At the r2SCAN+DMFT at 600 K with a fixed double counting, paramagnetic level, AlFeMn in P4/nmm shows a DMFT bandgap E_g in the PM phase of 0.0 eV, a largest DMFT instantaneous local moment m_inst along the spin quantisation axis of 2.61 μB and a DMFT local moment m_loc on long timescales of 1.64 μB. According to DFT-r2SCAN, Y3IrO in Cmcm has a G of 40.9 GPa and an elastic modulus (E) of 108 GPa. At the r2SCAN+rVV10 level, the tantalum trisulfide(100) surface in C2/m shows an E_vac − E_F of 4.69 eV. According to r2SCAN+DMFT at 600 K with a fixed double counting, AlFeGa in P4/nmm (double counting: fixed, bands: r2scan, kelvin: 600) has a magnetic-ion share of the DMFT DOS at the gap edge where that share is smaller (0 if gapless or if a wide band sets the gap) of 0.00 %.